Within PBEsol, the (001) surface plane of monoclinic Au2Ag8Zn (C2/m) (12.3 Å thick film) is found to have a surface energy of 1.25 J m⁻². Within LDA, the (100) surface plane of orthorhombic ordered GaP0.2Sb0.8 (Imm2) (4.2 Å thick film) (remark: doubtful: it includes the strain energy of another functional's geometry) is found to have a surface energy of 0.57 J m⁻².